DFT results

transition-state theory on RPBE with r2SCAN+rVV10's prefactor run on a single Mo adatom at an A step (with a square microfacet) of Ag(111) (remark: the same calculation in r2SCAN+rVV10 missed its lab check on barriers; the adatom is metastable, as it's lower once it enters or rearranges the surface) finished: rate constant k(25 °C) per path for descent of the step by hopping = 180000 s⁻¹, rate constant k(100 °C) per path for descent of the step by hopping = 4.4e+06 s⁻¹, rate constant k(250 °C) per path for descent of the step by hopping = 1.7e+08 s⁻¹, rate constant k(400 °C) per path for descent of the step by hopping = 1.2e+09 s⁻¹
transition-state theory on r2SCAN+rVV10 with PBEsol's prefactor run on one adsorbed magnesium atom at a step with a triangular microfacet (B type) on the (111) surface of palladium (remark: this method missed its lab check on barriers; the slab's magnetism may be an artefact) finished: rate constant k(25 °C) per path for descent of the step by hopping = 150 s⁻¹, rate constant k(100 °C) per path for descent of the step by hopping = 18000 s⁻¹, rate constant k(250 °C) per path for descent of the step by hopping = 4.1e+06 s⁻¹, rate constant k(400 °C) per path for descent of the step by hopping = 8.6e+07 s⁻¹